[HSE06 (partly with r2SCAN force constants) + T-matrix and Boltzmann transport] 3C-SiC, F at an interstitial site (F_i), +1 charge state, 1 × 10²⁰ defects per cm³, at 300 K within the relaxation time approximation, excluding scattering by free carriers (remark: the same calculation in r2SCAN missed its lab check on dopants that give free carriers; the defect's scattering is probably a little low; may not be converged in the phonon mesh; from a small supercell, whose images affect the defect strongly; rough, as an atom is too loosely held to be harmonic): phonon frequency (below which 50% of the heat is carried) = 4.0 THz, phonon mean free path (below which 50% of the heat is carried) = 790 nm
[PBEsol (partly with r2SCAN force constants) + T-matrix and Boltzmann transport] cubic diamond (C), Cl at an interstitial site (Cl_i), -1 charge state, 1 × 10²⁰ defects per cm³, at 300 K within the relaxation time approximation, excluding scattering by free carriers (remark: the same calculation in r2SCAN missed its lab check on dopants that give free carriers; from a small supercell, whose images affect the defect strongly): phonon frequency (below which 50% of the heat is carried) = 4.7 THz, phonon mean free path (below which 50% of the heat is carried) = 2100 nm